DFT-r2SCAN predicts that Ge substituting for In in zinc-blende indium arsenide (charge state +1) (remark: the host's gap nearly or wholly closes in this functional) has a force constant k of the Ge–As stretch (4 nearest As atoms) of 5.0 eV/Å².